Computed values

crystal	case	method	remark	result
InGaZnO4 in a low-density amorphous state at 4.75 g/cm³	Zn atom (neighbours O at 1.96, 2.00, 2.01 and 2.02 Å; nearest metal Zn at 2.87 Å; 3.45 Å from the defect) at an O vacancy holding one H (charge 0; as H on metal; the missing O was bonded to 2 In and 1 Zn; nearest metals In at 2.1 Å, Zn at 2.5 Å, In at 2.5 Å, Zn at 2.6 Å and Zn at 3.7 Å)	r²SCAN	a learned potential made the glass; this form is never the stable one in HSE06	s-orbital spin population in the atom's PAW sphere 0.002 electrons; p-projected spin density integrated over the atomic PAW sphere 0.002 electrons; l = 2 spin population in the atom's PAW augmentation sphere 0.001 electrons
amorphous Ga-Zn oxide (Ga:Zn = 1:2)	H atom (neighbours Ga at 1.60 Å (which has 3 O); nearest O at 2.73 and 2.73 Å) at an O vacancy holding one H (charge 0; as H on metal; the missing O was bonded to 3 Ga; nearest metals Ga at 1.7 Å, Ga at 1.9 Å, Ga at 2.3 Å, Zn at 3.4 Å and Zn at 3.7 Å)	LAK on r2SCAN geometries	a learned potential made the glass; it may ionize in a larger cell; this form is never the stable one in HSE06	s-orbital spin population in the atom's PAW sphere 0.022 electrons
a-Ga-Zn-O (cation ratio Ga:Zn = 1:1)	O atom (neighbours Ga at 1.84 Å (which has 4 O), Ga at 1.85 Å (3 O), Ga at 1.89 Å (5 O); 3.17 Å from the defect) at an O vacancy holding one H (charge 0; as H on metal; the missing O was bonded to 2 Ga and 1 Zn; nearest metals Ga at 1.7 Å, Ga at 1.9 Å, Zn at 2.3 Å, Zn at 3.0 Å and Zn at 3.3 Å)	LAK on r2SCAN geometries	a learned potential made the glass; it may ionize in a larger cell; this form is never the stable one in HSE06	s-orbital spin population in the atom's PAW sphere 0.010 electrons; p-projected spin density integrated over the atomic PAW sphere 0.042 electrons
amorphous In-Ga-Zn oxide (In:Ga:Zn = 1:2:1)	Zn atom (neighbours O at 1.87, 1.93 and 1.93 Å; nearest metal Ga at 3.13 Å; 2.02 Å from the defect) at an O vacancy with two H 2.4 and 2.7 Å away (charge +1; as H2; the missing O was bonded to 1 In, 1 Ga and 1 Zn; the metals nearest to the vacant site are Ga at 2.0 Å, Zn at 2.0 Å, In at 2.9 Å, Ga at 3.1 Å and Ga at 3.2 Å)	HSE06 on r2SCAN geometries	a learned potential made the glass; this form is never the stable one in HSE06	s-orbital spin population in the atom's PAW sphere 0.019 electrons; p-projected spin density integrated over the atomic PAW sphere 0.027 electrons; l = 2 spin population in the atom's PAW augmentation sphere 0.010 electrons
amorphous In-Ga-Zn-O (In:Ga:Zn = 1:4:1)	Ga atom (neighbours O at 1.93, 1.99, 2.03 and 2.05 Å; H at 1.82 Å; nearest metal Ga at 2.97 Å; 1.67 Å from the defect) at an O vacancy holding one H (charge 0; as H on metal; the missing O was bonded to 2 Ga; nearest metals Ga at 1.7 Å, Ga at 2.1 Å, Ga at 2.7 Å, Zn at 2.8 Å and Zn at 3.1 Å)	r²SCAN	a learned potential made the glass; it may ionize in a larger cell; this form is never the stable one in HSE06	s-orbital spin population in the atom's PAW sphere 0.042 electrons; p-projected spin density integrated over the atomic PAW sphere 0.039 electrons; l = 2 spin population in the atom's PAW augmentation sphere 0.012 electrons